[r²SCAN-D4/SMD//B3LYP-D4 with no outer waters and a literature proton hydration energy] [HfCl2(OH)2(H2O)2] = [HfCl2(OH)3(H2O)]⁻ + H⁺ in aqueous solution (remark: the same calculation in ωB97M-V/SMD missed its lab check; the method's mean absolute error on like measurements is 4.0 log units): pKa at 25 °C = 4.0
[r²SCAN-D4/SMD//B3LYP-D4 with no outer waters and a literature proton hydration energy] the aqueous equilibrium [Zn(C2HO4)(H2O)4]⁺ ⇌ [Zn(C2O4)(H2O)4] + H⁺, ligand, in any protonation state: oxalate (remark: the same calculation in ωB97M-V/SMD missed its lab check; the method's mean absolute error on like measurements is 4.0 log units): pKa at 25 °C = 0.0
[ωB97M-V/SMD//B3LYP-D4 with no outer waters and a literature proton hydration energy] acid ionization of [In(C2H7NO)(H2O)4]³⁺ in water to H⁺ and the conjugate base [In(C2H7NO)(OH)(H2O)3]²⁺, ligand, in any protonation state: ethanolamine (remark: this method missed its lab check; the method's mean absolute error on like measurements is 4.1 log units): pKa at 25 °C = -1.3, standard Gibbs energy of reaction at 25 °C = -7.5 kJ/mol
[PBE0-D3(BJ)/SMD//B3LYP-D4 with no outer waters and a literature proton hydration energy] deprotonation of [InF3(H2O)4] in water to give [InF3(OH)(H2O)2]⁻, H2O and H⁺ (remark: the same calculation in ωB97M-V/SMD missed its lab check; the method's mean absolute error on like measurements is 4.1 log units): pKa at 25 °C = 4.6
[r²SCAN-D4/SMD//B3LYP-D4 with 12 explicit outer waters] [WO2F(OH)(H2O)2] = [WO2F(OH)2(H2O)]⁻ + H⁺ in aqueous solution (remark: the same calculation in ωB97M-V/SMD missed its lab check; the method's mean absolute error on like measurements is 2.6 log units): pKa at 25 °C = -1.2
[PBE0-D3(BJ)/SMD//B3LYP-D4 with no outer waters and a literature proton hydration energy] formation of [Zn(C6H4O2)(OH)(H2O)]⁻ from [Zn(C6H4O2)(H2O)4] in aqueous solution with release of 2 H2O and one H⁺, ligand, in any protonation state: catecholate (remark: the same calculation in ωB97M-V/SMD missed its lab check; the method's mean absolute error on like measurements is 4.1 log units): pKa at 25 °C = 7.6
[ωB97M-V/C-PCM//B3LYP-D4 with no outer waters and a literature proton hydration energy] loss of H⁺ from [VO(H2O)5]²⁺ to form [VO(OH)(H2O)4]⁺ in aqueous solution (remark: the same calculation in ωB97M-V/SMD missed its lab check): pKa at 25 °C = -4.8
[ωB97M-V/C-PCM//B3LYP-D4 with no outer waters and a literature proton hydration energy] dissociation C5H8O2 ⇌ C5H7O2⁻ + H⁺ in water, ligand, in any protonation state: acetylacetonate (remark: the same calculation in ωB97M-V/SMD missed its lab check): pKa at 25 °C = 14.7
[r²SCAN-D4/SMD//B3LYP-D4 with no outer waters and a literature proton hydration energy] the aqueous equilibrium [Fe(OH)(H2O)5]²⁺ ⇌ [Fe(OH)2(H2O)4]⁺ + H⁺ (remark: the same calculation in ωB97M-V/SMD missed its lab check; the method's mean absolute error on like measurements is 4.0 log units): pKa at 25 °C = 0.2
[PBE0-D3(BJ)/SMD//B3LYP-D4 with 12 explicit outer waters] equilibrium C4H6NO4⁻(aq) ⇌ C4H5NO4²⁻(aq) + H⁺(aq), ligand, in any protonation state: iminodiacetate (remark: the method's mean absolute error on like measurements is 1.6 log units; a structure keeps a stray imaginary mode): pKa at 25 °C = 7.4
[PBE0-D3(BJ)/SMD//B3LYP-D4 with 12 explicit outer waters] aqueous equilibrium [PO3(OH)]²⁻ ⇌ [PO4]³⁻ + H⁺ (remark: the same calculation in ωB97M-V/SMD missed its lab check; the method's mean absolute error on like measurements is 2.2 log units): pKa at 25 °C = 10.1
[ωB97M-V/SMD//B3LYP-D4 with 12 explicit outer waters] [Co(C6H6O7)(H2O)3] = [Co(C6H5O7)(H2O)3]⁻ + H⁺ in aqueous solution, ligand, in any protonation state: citrate (remark: this method missed its lab check; the method's mean absolute error on like measurements is 1.6 log units): pKa at 25 °C = 4.1, standard Gibbs energy of reaction at 25 °C = 23.6 kJ/mol
[DLPNO-CCSD(T)/CBS//B3LYP-D4 plus ωB97M-V/SMD solvation with no outer waters and a literature proton hydration energy] the aqueous equilibrium [BF(OH)2] + H2O ⇌ [BF(OH)3]⁻ + H⁺ (remark: the same calculation in ωB97M-V/SMD missed its lab check; the method's mean absolute error on like measurements is 4.4 log units): pKa at 25 °C = 7.7
[r²SCAN-D4/SMD//B3LYP-D4 with no outer waters and a literature proton hydration energy] the aqueous equilibrium [Cu(H2O)6]³⁺ ⇌ [Cu(OH)(H2O)5]²⁺ + H⁺ (remark: the same calculation in ωB97M-V/SMD missed its lab check; the method's mean absolute error on like measurements is 4.0 log units; a ligand is largely a radical, so the oxidation state is only formal): pKa at 25 °C = 0.6
[DLPNO-CCSD(T)/CBS//B3LYP-D4 plus ωB97M-V/SMD solvation with no outer waters and a literature proton hydration energy] formation of [TiO(OH)3]⁻ from [Ti(OH)4(H2O)2] in aqueous solution with release of 2 H2O and one H⁺ (remark: the same calculation in ωB97M-V/SMD missed its lab check; the method's mean absolute error on like measurements is 4.4 log units): pKa at 25 °C = -1.5
[PBE0-D3(BJ)/SMD//B3LYP-D4 with no outer waters and a literature proton hydration energy] reaction [MnCl(H2O)5]⁺(aq) ⇌ [MnCl(OH)(H2O)4](aq) + H⁺(aq) (remark: the same calculation in ωB97M-V/SMD missed its lab check; the method's mean absolute error on like measurements is 4.1 log units; a structure keeps a stray imaginary mode): pKa at 25 °C = 15.7
[LC-ωPBE-D3(BJ)/SMD//B3LYP-D4 with no outer waters and a literature proton hydration energy] ionization equilibrium [Hf(OH)3(H2O)4]⁺ ⇌ H⁺ + [Hf(OH)4(H2O)2] + H2O in aqueous media (remark: the same calculation in ωB97M-V/SMD missed its lab check; the method's mean absolute error on like measurements is 4.1 log units): pKa at 25 °C = 1.4
[ωB97M-V/C-PCM//B3LYP-D4 with no outer waters and a literature proton hydration energy] loss of H⁺ from [Fe(C3H4N2)(H2O)5]²⁺ to form [Fe(C3H4N2)(OH)(H2O)4]⁺ in aqueous solution, ligand, in any protonation state: pyrazole (remark: the same calculation in ωB97M-V/SMD missed its lab check): pKa at 25 °C = 4.2
[r²SCAN-D4/SMD//B3LYP-D4 with 12 explicit outer waters] reaction [Pt(OH)3(H2O)3]⁺(aq) ⇌ [Pt(OH)4(H2O)2](aq) + H⁺(aq) (remark: the same calculation in ωB97M-V/SMD missed its lab check; the method's mean absolute error on like measurements is 2.6 log units): pKa at 25 °C = 2.8
[ωB97M-V/SMD//B3LYP-D4 with 12 explicit outer waters] acid dissociation [WO2(C2H4NO2)(OH)2]⁻ ⇌ [WO3(C2H4NO2)(OH)]²⁻ + H⁺ in aqueous solution, ligand, in any protonation state: glycinate (remark: this method missed its lab check; the method's mean absolute error on like measurements is 1.6 log units): pKa at 25 °C = 8.7, standard Gibbs energy of reaction at 25 °C = 49.7 kJ/mol
[r²SCAN-D4/SMD//B3LYP-D4 with 12 explicit outer waters] loss of H⁺ from [Co(C6H5N3)(H2O)5]²⁺ to form [Co(C6H4N3)(H2O)5]⁺ in aqueous solution, ligand, in any protonation state: benzotriazole (remark: the same calculation in ωB97M-V/SMD missed its lab check; the method's mean absolute error on like measurements is 2.6 log units): pKa at 25 °C = 2.8
[r²SCAN-D4/SMD//B3LYP-D4 with 12 explicit outer waters] reaction [Pb(NH3)(H2O)5]²⁺ ⇌ [Pb(NH3)(OH)(H2O)2]⁺ + 2 H2O + H⁺ in aqueous solution (remark: the same calculation in ωB97M-V/SMD missed its lab check; the method's mean absolute error on like measurements is 2.6 log units): pKa at 25 °C = 5.0
[ωB97M-V/C-PCM//B3LYP-D4 with no outer waters and a literature proton hydration energy] [CrO2F(OH)] = [CrO3F]⁻ + H⁺ in aqueous solution (remark: the same calculation in ωB97M-V/SMD missed its lab check): pKa at 25 °C = -9.3
[ωB97M-V/SMD//B3LYP-D4 with no outer waters and a literature proton hydration energy] [HfF3(OH)(H2O)2] = [HfF3(OH)2(H2O)]⁻ + H⁺ in aqueous solution (remark: this method missed its lab check; the method's mean absolute error on like measurements is 4.1 log units): pKa at 25 °C = 3.8, standard Gibbs energy of reaction at 25 °C = 21.9 kJ/mol